DFT results

* double perovskite Sr2AlTaO6 [Fm-3m], +3% biaxial strain in the (110) plane: PET-OMat-S+D3(BJ) (machine-learned potential) cell volume per atom 12.4 A^3/atom
* RbTlI2 [R3m]: LDA hole conductivity effective mass (directional harmonic mean) 1.388 m_e
* TaZrCN [R3m]: r2SCAN+SOC formation energy -1.26 eV/atom
* ordered LaIn0.5Ga0.5 [P4/mmm]: PBEsol+D3(BJ) (remark: doubtful: it includes the strain energy of another functional's geometry) formation energy -0.51 eV/atom
* zinc silicon nitride (ZnSiN2) [P3m1]: PBEsol computed direct band gap 0.766 eV
* Sc6As2PSe3 [C2/m], +1.2% axial strain in the [100] direction: HSE03 N(E) within ~0.4 eV of EF 0.345 states/eV per atom, strain energy 1.310 meV atom⁻¹, σ (uniaxial, tension positive) 1.783 GPa
* GaSF [R3m], at a pressure of 2 GPa: HSE06+D3 computed direct band gap 4.710 eV
* GaSi3C3N [Pm]: M08-HX computed direct band gap 6.758 eV
* Cu7Ga [Fm-3m]: r2SCAN+SOC cell volume per atom 11.8 A^3/atom
* HfTiTaN3 [I4mm]: HSE06 (remark: doubtful: it includes the strain energy of another functional's geometry) formation energy -1.51 eV/atom
* Ti2Al [P63/mmc]: PBEsol+DMFT maximum dynamically screened moment of a d shell in the paramagnetic state 0.299 Bohr magnetons, maximum equal-time d-shell moment 1.680 Bohr magnetons, QP mass enhancement 1.262
* CdSnAsSb [Cc]: r2SCAN unit cell dimension a 8.993 angstrom, length of lattice vector b 8.995 angstrom, lattice parameter c 7.639 angstrom, crystal density 5.634 g/cm3, mean nearest-neighbour (NN) spacing 2.690 angstrom, conventional unit cell angle β 125.3 deg